Simulation summary

Task: estimate the r2SCAN result for interstitial hydrogen at an asymmetric 70° grain boundary in hexagonal close-packed ruthenium, boundary planes (10 -6 -4 1)/(8 -6 -2 -9) (number 1 of 112 candidate sites, most stable first, ranked by a machine-learned force field, solute areal density 0.99 nm⁻²).
Answer: minimum H–Ru separation 1.86 angstrom, Bader charge of the H solute -0.25 e and Voronoi atomic volume at the hydrogen solute 10.4 Å^3